First-principles data

formula & space group & functional & remark & energy of mixing from Fe2IrAl3 and Fe2RuAl3 in the P4/mmm structure [meV/atom] \\
\hline
Fe4RuIrAl6 & I4/mmm & PBEsol+SOC & doubtful: the cell and its end members may not have kept one structure & -7.633 \\